First-principles data

Formula  Symmetry  Functional  Result
Be₃(BO₃)(CO₃)(OH)  P2₁, monoclinic  DFT-HSE06  Young's modulus E from the HSE06 hybrid functional 114 GPa; G_HSE06 46 GPa; K_HSE06 75 GPa; ratio of Young's modulus to density 59.3 GPa cm³/g
Ba1 Mn1 Na1 O6 Ta1  F4̄3m, cubic  DFT-HSE06  Young's modulus E from the HSE06 hybrid functional 313 GPa; G_HSE06 127 GPa; incompressibility 196 GPa
Al2SeO6  P42/mnm  DFT-HSE06  Young's modulus E from the HSE06 hybrid functional 394 GPa; G_HSE06 161 GPa; K_HSE06 237 GPa; ratio of Young's modulus to density 82.2 GPa cm³/g
ZnNi4O8  R-3m  DFT-HSE06  Young's modulus E from the HSE06 hybrid functional 172 GPa; G_HSE06 67 GPa; K_HSE06 129 GPa; maximum directional Young's modulus 299 GPa
Al2 Be1 Mn1 O6  I4₁/amd, tetragonal  DFT-HSE06  Young's modulus E from the HSE06 hybrid functional 311 GPa; G_HSE06 128 GPa; K_HSE06 182 GPa; ratio of Young's modulus to density 77.8 GPa cm³/g
Al6 Ga1 In5 O18  P3̄1m, trigonal  DFT-HSE06  Young's modulus E from the HSE06 hybrid functional 266 GPa; G_HSE06 103 GPa; incompressibility 212 GPa
Mn2 O6 Si1  P4₂/mnm, tetragonal  DFT-HSE06  Young's modulus E from the HSE06 hybrid functional 418 GPa; shear modulus G 167.2 GPa; K_HSE06 278 GPa
Be1 O6 V2  P2, monoclinic  DFT-HSE06  Young's modulus E from the HSE06 hybrid functional 48 GPa; shear modulus G 24 GPa; incompressibility 17 GPa; minimum single-crystal shear modulus G_min 13.9 GPa
Al2 B1 O8 V2  P2₁, monoclinic  DFT-HSE06  Young's modulus E from the HSE06 hybrid functional 308 GPa; G_HSE06 121 GPa; incompressibility 226 GPa
Li3Mg(CO3)(PO4)  P-1  DFT-HSE06  Young's modulus E from the HSE06 hybrid functional 101 GPa; G_HSE06 39 GPa; K_HSE06 75 GPa; ratio of Young's modulus to density 39.9 GPa cm³/g
As2 F4 Hf1 Nd2 Ni1  P3m1, trigonal  DFT-HSE06  Young's modulus E from the HSE06 hybrid functional 138 GPa; G_HSE06 53 GPa; K_HSE06 116 GPa; acoustic impedance Z 38.2 MRayl
NaBaTaReO6  P63mc  DFT-HSE06  Young's modulus E from the HSE06 hybrid functional 205 GPa; G_HSE06 79 GPa; incompressibility 162 GPa